Simulation summary

Si(100)-(2×1) fully terminated by H–Si–Si–NH$_2$ dimers, all oriented the same way along the row, reaction N-H* + SiH(NMe2)3 → N-SiH(NMe2)2* + HNMe2 (first ligand exchange), simulation cell of area 1.18 nm² by transition-state theory on r2SCAN+rVV10 (remark: this method missed its lab check on barriers) => common logarithm of the rate coefficient in s⁻¹ for reaction from the adsorbed state at T = 100 °C -3.9, common logarithm of the rate coefficient in s⁻¹ for reaction from the adsorbed state at T = 200 °C -0.6, common logarithm of the rate coefficient in s⁻¹ for reaction from the adsorbed state at T = 300 °C 1.5, common logarithm of the rate coefficient in s⁻¹ for reaction from the adsorbed state at T = 400 °C 3.0